Task: estimate the CHGNet 0.3.0 (machine-learned potential) result for β-lead dioxide (P42/mnm) (+3% biaxial strain in the (001) plane, other dimensions held).
Answer: energy relative to the unstrained structure 12.88 meV atom⁻¹ and average in-plane normal stress (+ tensile, − compressive) 4.226 GPa

Q: What does MACE-MPA-0 (machine-learned potential) give for Zr3AlN (Cmcm) (+3% uniaxial strain along [001])?
A: The energy relative to the unstrained structure is 8.839 meV atom⁻¹ and the tension-positive uniaxial stress is 5.380 GPa.

Q: What does SevenNet-l3i5 (machine-learned potential) give for Pt2Co3Ni2Al7 (P2/m) (+4.5% shear strain between [010] and [100])?
A: The energy relative to the unstrained structure is 6.190 meV atom⁻¹ and the shearing stress is 3.507 GPa.

Task: estimate the PBEsol result for SrCu2Se4 (I41/a) (+2.4% biaxial strain in the (001) plane).
Answer: energy relative to the unstrained structure 2.557 meV atom⁻¹ and average in-plane normal stress (+ tensile, − compressive) 0.894 GPa

Q: What does r²SCAN give for HT-TiPtGe (Pnma) (-0.75% biaxial strain in the (001) plane)?
A: The energy relative to the unstrained structure is 1.840 meV atom⁻¹ and the average in-plane normal stress (+ tensile, − compressive) is -2.245 GPa.

Task: estimate the PBEsol result for CeNF (R-3m) (+5.4% shear strain between [1-100] and [0001]).
Answer: energy relative to the unstrained structure 8.813 meV atom⁻¹ and shearing stress 3.700 GPa

Task: estimate the PET-OMAD-S (machine-learned potential) result for La4FeCuCo2Ge8 (Cm) (-3% biaxial strain in the (001) plane).
Answer: energy relative to the unstrained structure 13.91 meV atom⁻¹ and average in-plane normal stress (+ tensile, − compressive) -4.029 GPa

Task: estimate the MACE-MPA-0 (machine-learned potential) result for Ga4As3Bi (P-43m) (+4.5% shear strain between [001] and [110]).
Answer: energy relative to the unstrained structure 5.329 meV atom⁻¹ and shearing stress 1.449 GPa

Q: What does MACE-MPA-0 (machine-learned potential) give for Y7Ni2TeSe (Imm2) (-0.5% uniaxial strain along [001])?
A: The energy relative to the unstrained structure is 0.132 meV atom⁻¹ and the tension-positive uniaxial stress is -0.320 GPa.

Q: What does BEEF-vdW give for Cu2ZnSnS4 (I-42m) (+2.25% uniaxial strain along [110])?
A: The energy relative to the unstrained structure is 2.421 meV atom⁻¹ and the tension-positive uniaxial stress is 1.713 GPa.

Task: estimate the PET-OMat-S (machine-learned potential) result for Zr4HfTaMo2C8 (C2/m) (-1% biaxial strain in the (001) plane).
Answer: energy relative to the unstrained structure 3.920 meV atom⁻¹ and average in-plane normal stress (+ tensile, − compressive) -5.261 GPa

Task: estimate the SCAN+rVV10 result for Ca2LaInS4 (P2/m) (+2.4% biaxial strain in the (001) plane, other dimensions held).
Answer: energy relative to the unstrained structure 11.09 meV atom⁻¹ and average in-plane normal stress (+ tensile, − compressive) 2.760 GPa

Task: estimate the PET-OMat-S (machine-learned potential) result for CeCoSb2 (P4/nmm) (+0.8% biaxial strain in the (110) plane).
Answer: energy relative to the unstrained structure 1.346 meV atom⁻¹ and average in-plane normal stress (+ tensile, − compressive) 1.172 GPa

Q: What does PET-OMAD-S (machine-learned potential) give for V2W2Mo3 (C2/m) (-1.5% biaxial strain in the (001) plane)?
A: The energy relative to the unstrained structure is 8.367 meV atom⁻¹ and the average in-plane normal stress (+ tensile, − compressive) is -6.113 GPa.

Task: estimate the SevenNet-0 (machine-learned potential) result for 9R-barium ruthenate (+2% biaxial strain in the (0001) plane).
Answer: energy relative to the unstrained structure 5.937 meV atom⁻¹ and average in-plane normal stress (+ tensile, − compressive) 3.222 GPa

Q: What does r²SCAN give for RuAl2 (I4/mmm) (-0.75% biaxial strain in the (100) plane)?
A: The energy relative to the unstrained structure is 1.809 meV atom⁻¹ and the average in-plane normal stress (+ tensile, − compressive) is -2.729 GPa.